crystal, system, theory, remark, result
amorphous SiO2 with 4.1×10¹⁴ OH/cm², "reaction Mo(cht)(CO)3 → Mo(cht)(CO)2* + CO (Mo(cht)(CO)3 = tricarbonyl(cycloheptatriene)molybdenum), supercell area 1.45 nm², p_gas = 10 Pa", transition-state theory on ωB97M-V//r2SCAN+rVV10, r2SCAN+rVV10 missed its lab check on sticking probabilities; one patch of a glass that a learned potential made; the slab has a lower form, Arrhenius activation energy of the reaction from the adsorbed state (250 °C) 1.48 eV; log10 of the rate constant of the reaction from the adsorbed state in s⁻¹ (250 °C) -0.2; log10 of the reverse rate constant in s⁻¹ (250 °C) 9.4; log10 of the reaction probability per collision (250 °C) -9.3
amorphous HfO2 with 6.7×10¹⁴ OH/cm², "reaction O-H* + HfCl4 → O-HfCl3* + HCl at a full inhibitor layer of 3-hexyne (bound by hexyne + H* → C6H11*; 2.5 per nm²), supercell area 1.19 nm², p_gas = 10 Pa", transition-state theory on r2SCAN+rVV10, not checked against measurements; includes a rearrangement of the surface; one patch of a glass that a learned potential made; with estimated vibrations, Arrhenius activation energy of the reaction from the adsorbed state (250 °C) 1.18 eV; log10 of the prefactor of the reaction from the adsorbed state in s⁻¹ (250 °C) 13.1; log10 of the rate constant of the reaction from the adsorbed state in s⁻¹ (250 °C) 1.8; log10 of the reverse rate constant in s⁻¹ (250 °C) 10.6; Arrhenius activation energy of desorption of the gaseous product (250 °C) 0.14 eV; log10 of the prefactor of desorption of the gaseous product in s⁻¹ (250 °C) 14.2
bare tungsten(110), "reaction C2H3O2* + NH3 → AcOH + NH2* at a full inhibitor layer of acetic acid (bound by AcOH → C2H3O2* + ½ H2; 7.4 per nm²), supercell area 1.48 nm², p_gas = 10 Pa", transition-state theory on rev-vdW-DF2//r2SCAN+rVV10, r2SCAN+rVV10 missed its lab check on layers' densities and losses, Arrhenius activation energy of the reaction from the adsorbed state (250 °C) 1.64 eV; log10 of the rate constant of the reaction from the adsorbed state in s⁻¹ (250 °C) -5.9; log10 of the reverse rate constant in s⁻¹ (250 °C) 9.4; log10 of the reaction probability per collision (250 °C) -18.9
beta-Si3N4 (0001) with 6.0 OH and 6.0 NH groups per nm², "reaction C3H9Si* + H2O → C3H10OSi + H* at a full inhibitor layer of (dimethylamino)trimethylsilane (bound by SiMe3(NMe2) + H* → SiC3H9* + C2H7N; 2.0 per nm²), supercell area 1.50 nm², p_gas = 10 Pa", transition-state theory on ωB97M-V//r2SCAN+rVV10, r2SCAN+rVV10 missed its lab check on layers' densities and losses; the slab has a lower form, Arrhenius activation energy of the reaction from the adsorbed state (250 °C) 1.53 eV; log10 of the rate constant of the reaction from the adsorbed state in s⁻¹ (250 °C) -3.0; log10 of the reverse rate constant in s⁻¹ (250 °C) -1.3; Arrhenius activation energy of desorption of the gaseous product (250 °C) 0.74 eV; log10 of the rate constant of desorption of the gaseous product in s⁻¹ (250 °C) 10.2; log10 of the reaction probability per collision (250 °C) -16.0
"hydroxylated monoclinic ZrO2(-111), with 4.5 bridging OH per nm²", "reaction O-[C4H12NSi]* + Zr(NMe2)4 → O-Zr(NMe2)3* + [C4H12NSi]NMe2* (Zr(NMe2)4 = tetrakis(dimethylamido)zirconium) at a full inhibitor layer of bis(dimethylamino)dimethylsilane (bound by SiMe2(NMe2)2 + H* → SiC4H12N* + C2H7N; 2.3 per nm²), 1.33 nm² cell, gas at 10 Pa", transition-state theory on rev-vdW-DF2//r2SCAN+rVV10, "not checked against measurements; from a constrained structure, not a true saddle; the reference layer relaxed to a lower form; with estimated vibrations", Arrhenius activation energy of the reaction from the adsorbed state (250 °C) 4.11 eV; log10 of the rate constant of the reaction from the adsorbed state in s⁻¹ (250 °C) -32.7; log10 of the reaction probability per collision (250 °C) -47.6
"O-covered TiN(111) (1 ML O in the sites the next N layer would occupy), 1/3 of the O carrying H", "reaction O-H* + CoCp2 → O-Co(C5H5)* + CpH (CoCp2 = bis(cyclopentadienyl)cobalt), supercell area 0.93 nm², p_gas = 10 Pa", transition-state theory on optB88-vdW//r2SCAN+rVV10, "r2SCAN+rVV10 missed its lab check on sticking probabilities; from a constrained structure, not a true saddle; with estimated vibrations", Arrhenius activation energy of the reaction from the adsorbed state (250 °C) 1.00 eV; log10 of the rate constant of the reaction from the adsorbed state in s⁻¹ (250 °C) 3.9; log10 of the reaction probability per collision (250 °C) -4.7
bare copper(111), "reaction Hf(NEtMe)4 → C12H31HfN4* + H* (by C-H scission; Hf(NEtMe)4 = tetrakis(ethylmethylamido)hafnium) at a full inhibitor layer of acetic acid (bound by AcOH → C2H3O2* + ½ H2; 6.7 per nm²), less one molecule per cell,, supercell area 1.48 nm², p_gas = 10 Pa", transition-state theory on rev-vdW-DF2//r2SCAN+rVV10, "not checked against measurements; an unconfirmed saddle; the inhibitors move aside, over an unknown barrier; with estimated vibrations", Arrhenius activation energy of the reaction from the adsorbed state (250 °C) 1.41 eV; log10 of the rate constant of the reaction from the adsorbed state in s⁻¹ (250 °C) -1.1; log10 of the reaction probability per collision (250 °C) -16.7
AlN(0001) with 3/4 ML NH2 and 1/4 ML NH3 on the top-layer Al atoms, "reaction N-H* + Si(nPr)(OMe)3 → N-Si(nPr)(OMe)2* + MeOH (Si(nPr)(OMe)3 = trimethoxy(propyl)silane), supercell area 1.00 nm², p_gas = 10 Pa", transition-state theory on r2SCAN+rVV10, this method missed its lab check on sticking probabilities; a higher saddle may lie on the way; the polar slab has an unscreened field, Arrhenius activation energy of the reaction from the adsorbed state (250 °C) 1.59 eV; log10 of the prefactor of the reaction from the adsorbed state in s⁻¹ (250 °C) 9.6; log10 of the rate constant of the reaction from the adsorbed state in s⁻¹ (250 °C) -5.8; log10 of the reverse rate constant in s⁻¹ (250 °C) 6.6; log10 of the reaction probability per collision (250 °C) -17.0
"bare NiSi(010), in the setting Pnma, whose b is the shortest axis", "reaction Ru(tmm)(CO)3 → Ru(tmm)(CO)2* + CO* (with further changes of bonds; Ru(tmm)(CO)3 = tricarbonyl(trimethylenemethane)ruthenium), 1.13 nm² cell, gas at 10 Pa", transition-state theory on optB88-vdW//r2SCAN+rVV10, "r2SCAN+rVV10 missed its lab check on sticking probabilities; a lower, reacted state exists; the adsorbed molecule has a nearly broken bond; the slab has a lower form", "Arrhenius activation energy of the reaction from the adsorbed state (250 °C) 0.43 eV; log10 of the rate constant of the reaction from the adsorbed state in s⁻¹ (250 °C) 8.7; log10 of the forward rate per site in s⁻¹, ignoring the reverse reaction (250 °C) 4.2"
bare cobalt(0001), "reaction Ru(EtCp)2 → C14H17Ru* + H* (by C-H scission; Ru(EtCp)2 = bis(ethylcyclopentadienyl)ruthenium) at a full inhibitor layer of ethanol (bound by EtOH → C2H5O* + ½ H2; 5.4 per nm²), supercell area 1.47 nm², p_gas = 10 Pa", transition-state theory on optB88-vdW//r2SCAN+rVV10, "not checked against measurements; an unconfirmed saddle; the inhibitors move aside, over an unknown barrier; with estimated vibrations", Arrhenius activation energy of the reaction from the adsorbed state (250 °C) 2.60 eV; log10 of the rate constant of the reaction from the adsorbed state in s⁻¹ (250 °C) -11.9; log10 of the reaction probability per collision (250 °C) -23.6
bare ruthenium(0001), "reaction Ru(EtCp)(NC4H4) → C11H12NRu* + H* (by C-H scission; Ru(EtCp)(NC4H4) = (ethylcyclopentadienyl)(pyrrolyl)ruthenium), supercell area 1.01 nm², p_gas = 10 Pa", transition-state theory on optB88-vdW//r2SCAN+rVV10, r2SCAN+rVV10 missed its lab check on sticking probabilities; crowded by its periodic images; the adsorbed molecule has a nearly broken bond; with estimated vibrations, Arrhenius activation energy of the reaction from the adsorbed state (250 °C) 0.82 eV; log10 of the rate constant of the reaction from the adsorbed state in s⁻¹ (250 °C) 5.5
bare molybdenum(110), "reaction Hf(NMe2)4 → C8H23HfN4* + H* (by C-H scission; Hf(NMe2)4 = tetrakis(dimethylamido)hafnium) at a full inhibitor layer of acetic acid (bound by AcOH → C2H3O* + O* + ½ H2; 3.9 per nm²), less one molecule per cell,, supercell area 1.54 nm², p_gas = 10 Pa", transition-state theory on rev-vdW-DF2//r2SCAN+rVV10, not checked against measurements; an unconfirmed saddle; with estimated vibrations, Arrhenius activation energy of the reaction from the adsorbed state (250 °C) 0.27 eV; log10 of the rate constant of the reaction from the adsorbed state in s⁻¹ (250 °C) 10.5; log10 of the reverse rate constant in s⁻¹ (250 °C) 1.6; log10 of the reaction probability per collision (250 °C) -0.1
Si(100) (2×1) reconstructed surface with every dimer atom capped by one H, "reaction Si-H* + TiBr4 → Si-Br* + TiHBr3, supercell area 1.18 nm², p_gas = 10 Pa", transition-state theory on rev-vdW-DF2//r2SCAN+rVV10, this method missed its lab check on sticking probabilities, Arrhenius activation energy of the reaction from the adsorbed state (250 °C) 1.00 eV; log10 of the rate constant of the reaction from the adsorbed state in s⁻¹ (250 °C) 2.5; log10 of the reverse rate constant in s⁻¹ (250 °C) 11.3; log10 of the reaction probability per collision (250 °C) -11.6
amorphous Al2O3 with 7.2×10¹⁴ OH/cm², "reaction OH* + BuCCH → C6H9* + H2O (BuCCH = 1-hexyne), supercell area 1.11 nm², p_gas = 10 Pa", transition-state theory on HSE06-D3(BJ)//r2SCAN+rVV10, r2SCAN+rVV10 missed its lab check on sticking probabilities; includes a surface proton's move; one patch of a glass that a learned potential made; the slab has a lower form, Arrhenius activation energy of the reaction from the adsorbed state (250 °C) 1.17 eV; log10 of the rate constant of the reaction from the adsorbed state in s⁻¹ (250 °C) -0.1
"OH-covered Cu2O(100) (5.6 bridging OH per nm²), a model for native Cu oxide", "reaction O-H* + HfCp(NMe2)3 → O-Hf(C5H5)(NMe2)2* + HNMe2 (HfCp(NMe2)3 = (cyclopentadienyl)tris(dimethylamido)hafnium), supercell area 1.43 nm², p_gas = 10 Pa", transition-state theory on rev-vdW-DF2//r2SCAN+rVV10, this method missed its lab check on sticking probabilities, Arrhenius activation energy of the reaction from the adsorbed state (250 °C) 0.18 eV; log10 of the rate constant of the reaction from the adsorbed state in s⁻¹ (250 °C) 9.9; log10 of the reverse rate constant in s⁻¹ (250 °C) 7.2; log10 of the reaction probability per collision (250 °C) -1.4
clean C54-TiSi2(001) surface, "reaction BuSH → SBu* + H* (by S-H scission; BuSH = butanethiol), supercell area 1.57 nm², p_gas = 10 Pa", transition-state theory on r2SCAN+rVV10, this method missed its lab check on sticking probabilities; the slab has a lower form, Arrhenius activation energy of the reaction from the adsorbed state (250 °C) 0.20 eV; log10 of the prefactor of the reaction from the adsorbed state in s⁻¹ (250 °C) 12.9; log10 of the rate constant of the reaction from the adsorbed state in s⁻¹ (250 °C) 11.0; log10 of the reverse rate constant in s⁻¹ (250 °C) 3.6; log10 of the reaction probability per collision (250 °C) 0.0
amorphous Ta2O5 with 4.7×10¹⁴ OH/cm², "reaction O-H* + MoCl5 → O-MoCl4* + HCl, supercell area 1.27 nm², p_gas = 10 Pa", transition-state theory on rev-vdW-DF2//r2SCAN+rVV10, this method missed its lab check on sticking probabilities; a higher saddle may lie on the way; includes a surface proton's move; one patch of a glass that a learned potential made; other bonds change too; the slab has a lower form; with estimated vibrations, Arrhenius activation energy of the reaction from the adsorbed state (250 °C) 0.34 eV; log10 of the rate constant of the reaction from the adsorbed state in s⁻¹ (250 °C) 10.8